monoclinic hafnium oxide, complex of substitutional carbon on the oxygen site and substitutional tin on the hafnium site (CO–SnHf), on O bonded to 4 Hf at 2.20 Å on average, magnetization 1 μB per cell at charge -1 and 0 μB per cell at charge -2 by HISS (remark: one charge is never the lowest (negative U); the host also self-traps holes; such values missed their lab check) => vertical optical emission energy, defect to valence band, charge -2 before capture 2.67 eV, vertical optical ionization energy, hole to the valence band, initial charge state -1 4.77 eV
hexagonal La2O3 [P-3m1], C on O's site, net spin 1 μB at charge +3 and 2 μB at charge +2, in a metastable form at charge +3 by DFT-HSE06 (remark: one charge is never the lowest (negative U); such energies were too low in their lab check) => Eem for electron capture at q = +3 (vertical, if radiative) 2.07 eV, vertical defect-to-conduction-band transition energy, initial charge +2 4.43 eV
diamond cubic silicon [Fd-3m], complex of a substitutional boron atom and a substitutional gallium atom (BSi–GaSi), net magnetization 1 μB (q = -1), 0 μB (q = -2) by DFT-HSE06 (remark: the pair isn't bound at some charges; such energies were too low in their lab check) => Eem for electron capture at q = -1 (vertical, if radiative) 0.52 eV, vertical optical ionization energy, hole to the valence band, initial charge state -1 0.62 eV
bixbyite indium oxide, indium–oxygen divacancy (VIn–VO), on In bonded to 6 O at 2.19 Å on average, magnetization 2 μB per cell at charge +3 and 1 μB per cell at charge +2 by DFT-HSE06 (remark: the same atoms are lower as another defect; such energies were too low in their lab check) => Eem for electron capture at q = +3 (vertical, if radiative) 1.19 eV
hafnium silicate [I4_1/amd], substitutional copper on the hafnium site (CuHf), net magnetization 3 μB (q = 0), 2 μB (q = -1) by DFT-HSE06 (remark: the same atoms are lower as another defect; the spin is unsure; such energies were too low in their lab check) => Eem for electron capture at q = 0 (vertical, if radiative) 5.07 eV, vertical defect-to-conduction-band transition energy, initial charge -1 7.15 eV, vertical optical emission energy, defect to valence band, charge -1 before capture 0.09 eV, vertical optical ionization energy, hole to the valence band, initial charge state 0 2.18 eV
monoclinic zirconia, substitutional lanthanum on the zirconium site (LaZr), net magnetization 2 μB (q = +1), 1 μB (q = 0) by DFT-r2SCAN (remark: the same atoms are lower as another defect; one charge would lose its carrier to a band; such energies were too low in their lab check) => Eem for electron capture at q = +1 (vertical, if radiative) 3.32 eV
beta-Ga2O3 [C2/m], Ti on Ga's site next to a vacancy of O, on the Ga site with 6 O neighbours at a mean 2.00 Å and the O site with 3 Ga neighbours at a mean 1.87 Å, net spin 0 μB at charge +1 and 1 μB at charge 0 by HISS (remark: the pair isn't bound at some charges; the host also self-traps holes; such values missed their lab check) => vertical optical emission energy, defect to valence band, charge 0 before capture 2.37 eV, vertical optical ionization energy, hole to the valence band, initial charge state +1 4.84 eV
beta-silicon nitride [P6_3/m], complex of substitutional boron on the silicon site and substitutional carbon on the silicon site (BSi–CSi), overall spin moment 1 μB when the defect charge is 0, 0 μB when it is -1, metastable arrangement when it is -1 by HISS (remark: the pair isn't bound at some charges; such values missed their lab check) => Eem for electron capture at q = 0 (vertical, if radiative) 3.39 eV, vertical defect-to-conduction-band transition energy, initial charge -1 5.42 eV, vertical optical emission energy, defect to valence band, charge -1 before capture 1.21 eV, vertical optical ionization energy, hole to the valence band, initial charge state 0 3.23 eV